First-principles data

Compound & Symmetry & Method & Density [g/cm³] & Energy above competing phases [meV/atom] & Cohesive energy [eV/atom] \\
\hline
Tl2Cu2Zr3S8 & C2/m & r2SCAN & 5.21 & -7 & 4.82 \\